First-principles data

We ran optB88-vdW on titanium incorporated on the yttrium sublattice (17-fold site) in Si3Y (No. 139) (1 in 8) and found that its density of states N(E) averaged over approximately E_F ± 0.4 eV is 0.415 states/eV per atom.
We ran LDA on BiC2Hf4Sn (No. 187) (remark: doubtful) and found that its density of states N(E) averaged over approximately E_F ± 0.4 eV is 0.400 states/eV per atom.
When rhodium incorporated on the molybdenum sublattice in D019 Co3Mo (No. 194) (1 in 6) is calculated with PBEsol, the density of states N(E) averaged over approximately E_F ± 0.4 eV is 1.077 states/eV per atom, the electron spin polarization in an energy window around E_F is 1.07 %, the total spin moment m_s of the cell is 8.996 μ_B and the largest local spin magnetic moment μ_spin is 0.646 μ_B.
We ran r²SCAN+rVV10 on FeRh3Al2 (P4/mmm) and found that its density of states N(E) averaged over approximately E_F ± 0.4 eV is 0.399 states/eV per atom, its electron spin polarization in an energy window around E_F is -46.52 % and its largest local spin magnetic moment μ_spin is 3.441 μ_B.
When Co3FePt4 (No. 139) is calculated with TM, the density of states N(E) averaged over approximately E_F ± 0.4 eV is 0.840 states/eV per atom, the electron spin polarization in an energy window around E_F is -50.83 % and the largest local spin magnetic moment μ_spin is 3.072 μ_B.
We ran PBEsol on neutral antisite scandium on the indium sublattice (10-fold site) in Co2In4Sc3 (No. 174) (27-atom cell) and found that its density of states N(E) averaged over approximately E_F ± 0.4 eV is 0.676 states/eV per atom, its total spin moment m_s of the cell is 0.001 μ_B and its largest local spin magnetic moment μ_spin is 0.002 μ_B.
We ran v2-sregTM on Bi2Ga3InSb2 (No. 5) and found that its density of states N(E) averaged over approximately E_F ± 0.4 eV is 0.061 states/eV per atom.
When molybdenum incorporated on the niobium sublattice (next to 9 Nb and 5 Ta) in Nb5Ta2 (No. 12) (1 in 20) is calculated with HSE06, the density of states N(E) averaged over approximately E_F ± 0.4 eV is 1.044 states/eV per atom.
When neutral antisite silicon on the molybdenum sublattice in MoSi8VW2 (No. 123) (48-atom cell) is calculated with r²SCAN+SOC, the density of states N(E) averaged over approximately E_F ± 0.4 eV is 0.244 states/eV per atom.
We ran optB88-vdW on HfNiPt2Si4 (No. 6) and found that its density of states N(E) averaged over approximately E_F ± 0.4 eV is 0.351 states/eV per atom.
We ran GAM on Zr substituting for Sr in SrPd2Ga3 (P6/mmm) (16.7% Zr) and found that its density of states N(E) averaged over approximately E_F ± 0.4 eV is 0.461 states/eV per atom.
When PtSSe (No. 156) is calculated with rev-vdW-DF2, the density of states N(E) averaged over approximately E_F ± 0.4 eV is 0.225 states/eV per atom and the PtSe2–PtS2 mixing energy (P-3m1 endmembers as reference) is 11.59 meV per atom.